Calculated properties

formula & space group & case & theory & result \\
\hline
monoclinic SrCeI4 & C2/c & (010) face, 2 I termination above Sr & r²SCAN & mean of the two principal surface stresses (tension positive) 0.0 N/m \\
triclinic ScPS4 & P-1 & (001) face, S termination above S and S, from the bulk band edges & r2SCAN+rVV10 & EA 4.62 eV \\
Ca4GeN4 & P21/c & Al on Ge's site & r2SCAN with HSE06 band edges & zero-phonon line for electron capture in charge state 0 1.60 eV; reorganization energy for electron capture by the q = 0 defect 0.61 eV; average phonon energy for electron capture in charge state 0 59 meV; lower bound on the Huang–Rhys factor S for electron capture in charge state 0 10.3; classical barrier for nonradiative electron capture in the 0 charge state 0.40 eV; emission peak energy for radiative electron capture in charge state 0 0.99 eV \\
rhombohedral BaB2O4 & R3c & (11-20) face, O termination above O and 2 Ba & r²SCAN & computed E_gap at the surface 4.64 eV \\
rhombohedral ScInO3 & R-3 & H interstitial defect, at the allowed chemical potentials that minimize its formation energy & r2SCAN with HSE06 band edges & formation energy with the Fermi level at midgap 0.57 eV \\
gamma′-Ni3Al & Pm-3m & neutral vacancy on the Al sublattice, aluminum-rich environment & r²SCAN & defect formation energy (no ionic relaxation) 3.72 eV; change in total magnetic moment 1.6 μB \\
BaMgInAl2 & Imm2 & (013) surface, ending in Al over In & r²SCAN & vacuum work function 3.75 eV \\
Na2Se3 & Pnma & Sb on Se's site, site 4c at 0.38 0.25 0.2 & HSE & donor level (+/0) above E_v 0.23 eV; donor ionization energy (+/0) 1.17 eV; acceptor ionization energy (0/-) 1.22 eV; acceptor level (0/-) below E_c 0.17 eV \\
Cu5As2 & Ibam & (021) surface, ending in 2 Cu over CuAs2 & r²SCAN & vacuum work function 4.85 eV \\
orthorhombic ZnScInS4 & Imma & (011) face, half a layer of In termination above Zn, from the bulk band edges & r²SCAN & EA 3.87 eV \\
monoclinic Cu(NH3)2Br & C2/c & (010) face, 2 H termination above H2Br, from the bulk band edges & HSE & EA 1.16 eV \\
alpha-Li2O & - & H interstitial defect & r2SCAN with HSE06 band edges & zero-phonon line for electron capture in charge state 0 3.40 eV; reorganization energy for electron capture by the q = 0 defect 1.42 eV; average phonon energy for electron capture in charge state 0 80 meV; lower bound on the Huang–Rhys factor S for electron capture in charge state 0 17.8; classical barrier for nonradiative electron capture in the 0 charge state 0.69 eV; emission peak energy for radiative electron capture in charge state 0 1.98 eV \\